Co2Ni2SiGe in Pm, neutral Ni vacancy (next to 5 Co, 3 Ge, 3 Ni and 2 Si), 24-atom cell / PBE / avg. 1NN radial relaxation around the defect (+ outward, − inward) -0.024 Å / maximum atomic displacement in the host lattice 0.172 Å
PdTiGe (10-10) surface in P-62m, No. 189, thickness t = 7.6 Å / CHGNet 0.3.0 (machine-learned potential) / surface energy per unit area 0.86 J m-2